DFT results

Li1 Se2 Yb1 (R-3m, no. 166), on the lattice of LiYbS2
functional: BEEF-vdW
elastic Debye temperature: 306.2 K

SrMg3PbN4 (P-1), P1 order with 27% unlike pairs
functional: PET-MAD-S 1.6+D3(BJ) (machine-learned potential)
elastic Debye temperature: 425.1 K

As2 Ti1 V1 (Pmc2_1, no. 26)
functional: DFT-PBEsol
elastic Debye temperature: 472.3 K

Al2 Ga1 Zr1 (P4/mmm, no. 123)
functional: vdW-DF2
elastic Debye temperature: 347.2 K

Ag1 Mg1 Te4 Zn2 (Ama2, no. 40)
functional: DFT-r2SCAN
elastic Debye temperature: 164.3 K

Cu1 F6 Pt1 (P-1, no. 2)
functional: DFT-PBEsol
elastic Debye temperature: 223.6 K

S1 Zr1 (P6_3mc, no. 186)
functional: GFN1-xTB (tight binding)
elastic Debye temperature: 290.7 K

MgAg2TiSe4 (I-4)
functional: DFT-PBEsol
elastic Debye temperature: 161.4 K

N1 Sn1 Zr3 (Cmcm, no. 63), on the lattice of Ti3SnN
functional: DFT-PBEsol
elastic Debye temperature: 442.1 K

Ta2NbW5 (Cmmm)
functional: DFT-PBEsol
elastic Debye temperature: 339.2 K

Cr1 Rh2 (I4/mmm, no. 139)
functional: DFT-PBEsol
elastic Debye temperature: 523.2 K

Cr2GaN (R3m)
functional: MACE-MPA-0 (machine-learned potential)
elastic Debye temperature: 481.6 K